DFT results

Cl adlayer on the Al-terminated Ni₂Al₃(10-11) surface, 1.21 nm² cell by rev-vdW-DF2 → work function (0.8 per nm²) 4.06 eV, mean Bader charge per adsorbate (0.8 per nm²) -0.88 e, work function (4.1 per nm²) 4.84 eV, mean Bader charge per adsorbate (4.1 per nm²) -0.85 e, work function (5.8 per nm²) 5.05 eV, mean Bader charge per adsorbate (5.8 per nm²) -0.83 e